Calculated properties

rhombohedral Ag$_{3}$Co$_{3}$Al (R3m) was studied in GGA-PBEsol, where its E$_{f}$ equals 0.21 eV per atom.
Within MS0, tetragonal VMo$_{2}$ (I4/mmm) is found to have an E$_{f}$ of -0.15 eV per atom.
orthorhombic SrCaSnP$_{2}$ (Cmc2$_{1}$) was studied in AM05, where its E$_{f}$ equals -0.85 eV per atom.
Within r²SCAN, MnW3Co8 (P-4m2) is found to have an E$_{f}$ of 0.05 eV per atom.
MgScZn (P4/nmm) was studied in r²SCAN, where its E$_{f}$ equals -0.18 eV per atom.
Within PET-OMat-S (machine-learned potential), orthorhombic CaMn$_{2}$N$_{3}$ (Cmcm) is found to have an E$_{f}$ of -0.50 eV per atom.
Within RPA@r²SCAN, tetragonal CO$_{2}$ (P4$_{2}$/mnm) (initialized in the P41212 phase) is found to have an E$_{f}$ of -1.38 eV per atom.
Within MACE-MPA-0+D3(BJ) (machine-learned potential), YGaB2O6 (R-3) is found to have an E$_{f}$ of -2.83 eV per atom.
Within HSE06, trigonal HfMoSi$_{3}$C$_{5}$ (P3m1) (remark: doubtful: it includes the strain energy of another functional's geometry) is found to have an E$_{f}$ of 0.01 eV per atom.
trigonal Ba$_{3}$P$_{2}$O$_{2}$Se$_{6}$ (P$\bar{3}$m1) was studied in r²SCAN-L (remark: doubtful: it includes the strain energy of another functional's geometry), where its E$_{f}$ equals -1.62 eV per atom.
Within vdW-DF-cx, Pd5Mn2Sb (I4/mmm) (remark: not the ground state; doubtful: it includes the strain energy of another functional's geometry) is found to have an E$_{f}$ of -0.25 eV per atom.
Within r²SCAN, tetragonal ScTi$_{4}$Mg$_{5}$ (P4/mmm) (remark: doubtful: it includes the strain energy of another functional's geometry) is found to have an E$_{f}$ of 0.14 eV per atom.